{"formula": "TaW₂Mo₃", "sg": "Cmm2", "xc": "EAM (force field)", "remark": "without LO-TO splitting", "maximum zone-center phonon frequency (no LO-TO splitting) [cm⁻¹]": 271}
{"formula": "PtNiGeSi", "sg": "Pmn21", "xc": "MACE-MPA-0 (machine-learned potential)", "remark": "without LO-TO splitting", "maximum zone-center phonon frequency (no LO-TO splitting) [cm⁻¹]": 329}
{"formula": "GaAl₄P₄As", "sg": "R3m", "xc": "GGA-PBEsol", "remark": "without LO-TO splitting", "maximum zone-center phonon frequency (no LO-TO splitting) [cm⁻¹]": 466}
{"formula": "Ni₂GeSi", "sg": "P2₁", "xc": "PET-OMat-S (machine-learned potential)", "remark": "without LO-TO splitting", "maximum zone-center phonon frequency (no LO-TO splitting) [cm⁻¹]": 356}
{"formula": "Co₃Al₈", "sg": "C2/m", "xc": "SevenNet-0 (machine-learned potential)", "remark": "without LO-TO splitting", "maximum zone-center phonon frequency (no LO-TO splitting) [cm⁻¹]": 360}
{"formula": "Pt₂GeSi", "sg": "Pmc2₁", "xc": "PET-OMat-S (machine-learned potential)", "remark": "without LO-TO splitting", "maximum zone-center phonon frequency (no LO-TO splitting) [cm⁻¹]": 369}
{"formula": "Li2ScBiS4", "sg": "C2/m", "xc": "PET-OMat-S+D3(BJ) (machine-learned potential)", "remark": "without LO-TO splitting", "maximum zone-center phonon frequency (no LO-TO splitting) [cm⁻¹]": 326}
{"formula": "MgSn₅O₆", "sg": "Pmm2", "xc": "PBE+D3(BJ)", "remark": "without LO-TO splitting", "maximum zone-center phonon frequency (no LO-TO splitting) [cm⁻¹]": 604}
{"formula": "NbMoPd₂Si₂", "sg": "Pmn2₁", "xc": "PET-OMat-S (machine-learned potential)", "remark": "without LO-TO splitting", "maximum zone-center phonon frequency (no LO-TO splitting) [cm⁻¹]": 388}
{"formula": "Ru₂GaAl", "sg": "P4/mmm", "xc": "PET-OMAD-S (machine-learned potential)", "remark": "without LO-TO splitting", "maximum zone-center phonon frequency (no LO-TO splitting) [cm⁻¹]": 326}
{"formula": "Hf₂SnS₆", "sg": "C2/m", "xc": "SevenNet-0+D3(BJ) (machine-learned potential)", "remark": "without LO-TO splitting", "maximum zone-center phonon frequency (no LO-TO splitting) [cm⁻¹]": 328}
{"formula": "WMo₃S₈", "sg": "Cm", "xc": "PET-OMat-S+D3(BJ) (machine-learned potential)", "remark": "without LO-TO splitting", "maximum zone-center phonon frequency (no LO-TO splitting) [cm⁻¹]": 449}